First-principles data

[LAK on r2SCAN geometries] am-InGaZnO4, O atom (bonded to 3 In and 1 Zn at 2.13 to 2.18 Å), defect-free, quenched sample 1 (remark: such values missed their lab check; a learned potential made the glass): ¹⁷O quadrupolar coupling constant C_Q = 2.31 MHz